Calculated properties

Q: What does PBE give for SnSiGe2 (space group P-4m2, no. 115) (-0.75% biaxial strain in the (100) plane)?
A: The cell parameter along the c axis is 5.889 angstrom, the calculated density is 4.781 g/cm3, the average nearest-neighbor distance is 2.503 angstrom, the shortest Ge–X distance (X in the first shell) is 2.457 angstrom, the longest Ge–X distance (X = first-shell neighbor) is 2.634 angstrom and the lattice strain perpendicular to the (100) planes is 0.400 %.

Q: What does PBEsol give for Mn2P2O7 (space group P2_1/c, no. 14) (remark: not the ground state)?
A: The calculated electronic band gap is 1.52 eV.

Q: What does PBE give for Sr2BiNbO6 (space group P4/mmm, no. 123)?
A: The DOS near E_F (about ±0.2 eV) is 0.130 states/eV per atom.

Q: What does rVV10 give for WMo3O12 (space group Pm, no. 6) (+0.5% biaxial strain in the (001) plane)?
A: The hole effective mass (harmonic mean over directions) is 1.865 m0, the strain-induced change in total energy is 0.498 meV atom⁻¹ and the average in-plane stress (σ_xx + σ_yy)/2 (tensile > 0) is 1.162 GPa.